Calculated properties

At the r²SCAN with HSE06's shift level, amorphous Sn16.1In14.9Mg7.3O61.8 (remark: a learned potential made the glass) shows a n(633 nm) of 2.038.

At the r²SCAN with HSE06's shift level, amorphous Al26.8Si5.4Hf3.4La2.7O61.8 (remark: a learned potential made the glass) shows a n(633 nm) of 1.719.

At the r²SCAN with HSE06's shift level, amorphous Ge19.6Zn15.7Ga3.9O60.8 (remark: a learned potential made the glass) shows a n(633 nm) of 1.861.

According to r²SCAN with HSE06's shift, amorphous Sn11.6In10.2Ge8.8Si4.6O65 (remark: a learned potential made the glass) has a n(633 nm) of 1.919.

According to r²SCAN with HSE06's shift, amorphous Sn19.4Ga7.8In4.2Si3.9O64.7 (remark: a learned potential made the glass) has a n(633 nm) of 1.988.

At the r²SCAN with HSE06's shift level, amorphous Si0.581N0.419:H (26 at.% H, density 2.495 g/cm³) (remark: a learned potential made the glass; this method failed a lab check: refractive index) shows a n(633 nm) of 2.497.

At the r²SCAN with HSE06's shift level, amorphous Si45N30H25 at 2.407 g/cm³ (remark: a learned potential made the glass; this method failed a lab check: refractive index) shows a n(633 nm) of 2.626.

According to r²SCAN with HSE06's shift, amorphous In25.3Hf10.7Zn2.3O61.7 (remark: a learned potential made the glass) has a n(633 nm) of 2.090.